First-principles data

With r2SCAN shifted to the HSE06 gap, we obtain for PrSbO$_{4}$ in P2$_{1}$/c, no. 14 a refractive index at 589 nm (at 12° from a) of 1.98, a refractive index at 589 nm (at 23° from c) of 2.01 and a refractive index at 589 nm (along b) of 2.03.
With r2SCAN+rVV10, we obtain for the strontium silver antimonide Sr$_{3}$Ag$_{4}$Sb$_{4}$ in Immm, no. 71 a volume of 26 Å³ per atom.
Calculations on the lithium calcium indium nitride LiCaInN$_{2}$ in P2$_{1}$/c, no. 14 with r2SCAN shifted to the HSE06 gap yield a calculated onset above band gap of 0.06 eV, an onset of direct absorption at 10 per μm of 2.97 eV, a direct absorption at 589 nm of 0.70 per μm and an efficiency of an ideal solar cell 0.5 μm thick by direct absorption of 19.8 %.
With r²SCAN, we obtain for Ba$_{3}$O$_{2}$(AsO$_{4}$) in Cmc2$_{1}$, no. 36 a density of 4.89 g/cm³.
Calculations on the manganese iron chromium oxide MnFeCrO$_{4}$ in P4$_{1}$22, no. 91 with r2SCAN+U yield a gap slope with pressure of -9.3 meV/GPa, a calculated gap slope with log volume of 1.67 eV, a calculated least direct gap slope with log volume of 1.81 eV, a log moment slope with log volume of 0.20 and a hydrostatic bulk modulus of 181 GPa.
With r²SCAN, we obtain for the barium silver iridium fluoride BaAg$_{2}$IrF$_{8}$ in P2/m, no. 10 a volume of 16 Å³ per atom.
Calculations on La2RhZn2 in C2/m with r²SCAN yield a mean Bader basin volume (La) of 25.0 Å³, a mean Bader basin volume (Rh) of 25.1 Å³ and a mean Bader basin volume (Zn) of 23.4 Å³.
With r²SCAN, we obtain for the Li-Ni-Ga compound LiNiGa in P6$_{3}$/mmc, no. 194 a permittivity at 633 nm (ε1) of -9.0 and a permittivity at 633 nm (ε2) of 10.